CCSD(T)//ωB97X-D3(BJ) gives electron-impact cracking of RuF(OH) gas to RuF⁺ + OH + 2e⁻ (remark: not checked against measurements) a thermochemical threshold energy at 0 K of 12.40 eV.
r2SCAN-D4//ωB97X-D3(BJ) predicts that the gas-phase dissociative electron attachment e⁻ + CHF=CF → CHF + CF⁻ (parent molecule: 1,2-difluorovinyl radical) (remark: not checked against measurements) has a thermochemical threshold energy at 0 K of 4.07 eV.
PBE0-D3(BJ)//ωB97X-D3(BJ) predicts that the gas-phase dissociative electron attachment e⁻ + Cu(acac)(PF3) → Cu(acac) + PF3⁻ (acac: acetylacetonato) (remark: not checked against measurements) has a thermochemical threshold energy at 0 K of 1.69 eV.
ωB97M-V//ωB97X-D3(BJ) predicts that the YF + O⁻ channel of DEA to gaseous YOF (remark: not checked against measurements) has a thermochemical threshold energy at 0 K of 4.59 eV.
CCSD(T)//ωB97X-D3(BJ) predicts that the I⁻ + MoCl₂⁺ ion-pair channel of gas-phase MoCl₂I under electron impact (remark: not checked against measurements) has a thermochemical threshold energy at 0 K of 8.29 eV.
PBE0-D3(BJ)//ωB97X-D3(BJ) gives the gas-phase dissociative electron attachment e⁻ + Mg(allyl)2 → Mg(allyl)⁻ + allyl (remark: not checked against measurements) a thermochemical threshold energy at 0 K of 1.09 eV.
B2GP-PLYP-D3(BJ)//ωB97X-D3(BJ) gives the reaction BCl₃(PH₃)(g) + e⁻ → BCl₃⁻(g) + PH₃(g) (remark: not checked against measurements) a thermochemical threshold energy at 0 K of -0.20 eV.
CCSD(T)//ωB97X-D3(BJ) predicts that the Cl⁻ + In(OH₂)⁺ ion-pair channel of gas-phase InCl(OH₂) under electron impact (remark: not checked against measurements) has a thermochemical threshold energy at 0 K of 6.09 eV.
PBE0-D3(BJ)//ωB97X-D3(BJ) predicts that the gas-phase dissociative ionization e⁻ + AsCl2(SMe) → AsCl2⁺ + SMe + 2 e⁻ (remark: not checked against measurements) has a thermochemical threshold energy at 0 K of 11.14 eV.
PBE0-D3(BJ)//ωB97X-D3(BJ) predicts that the gas-phase dissociative ionization e⁻ + NbF5(PH3) → NbF4(PH3)⁺ + F + 2 e⁻ (remark: not checked against measurements) has a thermochemical threshold energy at 0 K of 12.46 eV.
CCSD(T)//ωB97X-D3(BJ) gives the gas-phase dissociative electron attachment e⁻ + ZnH(OiPr) → ZnH⁻ + OiPr (remark: not checked against measurements) a thermochemical threshold energy at 0 K of 3.21 eV.
ωB97M-V//ωB97X-D3(BJ) predicts that the Pd⁻ + OH channel in DEA to Pd(OH) in the gas phase (remark: not checked against measurements) has a thermochemical threshold energy at 0 K of 1.98 eV.
B2GP-PLYP-D3(BJ)//ωB97X-D3(BJ) gives the H⁻ + NF₂⁺ ion-pair channel of gas-phase NHF₂ under electron impact (remark: not checked against measurements) a thermochemical threshold energy at 0 K of 14.18 eV.
B2GP-PLYP-D3(BJ)//ωB97X-D3(BJ) gives the gas-phase ion-pair formation e⁻ + Ga(tBu)3 → Ga(tBu)2⁻ + tBu⁺ + e⁻ (remark: not checked against measurements) a thermochemical threshold energy at 0 K of 8.15 eV.
CCSD(T)//ωB97X-D3(BJ) gives electron-induced heterolytic cleavage of gas-phase ReO into the Re cation and the O anion (remark: not checked against measurements; some of this molecule's thresholds have a large triples correction; a ground state's spin is unsure; lacks the spin-orbit correction) a thermochemical threshold energy at 0 K of 11.17 eV.
PBE0-D3(BJ)//ωB97X-D3(BJ) predicts that the gas-phase dissociative electron attachment e⁻ + AsH(OMe) → AsH⁻ + OCH3 (remark: not checked against measurements) has a thermochemical threshold energy at 0 K of 1.64 eV.
CCSD(T)//ωB97X-D3(BJ) predicts that the electron-induced ion-pair dissociation of gaseous NiCl₂(PH₃) into PH₃⁺ and NiCl₂⁻ (remark: not checked against measurements) has a thermochemical threshold energy at 0 K of 7.57 eV.
CCSD(T)//ωB97X-D3(BJ) gives the gas-phase dissociative electron attachment e⁻ + TiCp → Ti⁻ + Cp (remark: not checked against measurements; a ground state's spin is unsure) a thermochemical threshold energy at 0 K of 3.70 eV.
r2SCAN-D4//ωB97X-D3(BJ) gives the dissociative attachment process e + CF₃CH₂CF₃ → F + CF₃CH₂CF₂⁻ in the gas phase (parent molecule: 1,1,1,3,3,3-hexafluoropropane) (remark: not checked against measurements) a thermochemical threshold energy at 0 K of 4.10 eV.
B2GP-PLYP-D3(BJ)//ωB97X-D3(BJ) predicts that the gas-phase ion-pair formation e⁻ + ZnH(OiPr) → ZnH⁻ + OiPr⁺ (rearranged) + e⁻ (remark: not checked against measurements) has a thermochemical threshold energy at 0 K of 8.73 eV.
ωB97M-V//ωB97X-D3(BJ) gives the H⁻ + ScH⁺ ion-pair channel of gas-phase ScH₂ under electron impact (remark: not checked against measurements) a thermochemical threshold energy at 0 K of 8.19 eV.
B2GP-PLYP-D3(BJ)//ωB97X-D3(BJ) gives the WCl₄(SH) + Cl⁻ channel of DEA to gaseous WCl₅(SH) (remark: not checked against measurements) a thermochemical threshold energy at 0 K of -1.49 eV.
CCSD(T)//ωB97X-D3(BJ) predicts that the gas-phase ion-pair formation e⁻ + AlMe(NHMe) → AlMe⁺ + NHMe⁻ + e⁻ (remark: not checked against measurements) has a thermochemical threshold energy at 0 K of 10.07 eV.
B2GP-PLYP-D3(BJ)//ωB97X-D3(BJ) gives the dissociative attachment process e + FeI₃ → I + FeI₂⁻ in the gas phase (remark: not checked against measurements) a thermochemical threshold energy at 0 K of -1.24 eV.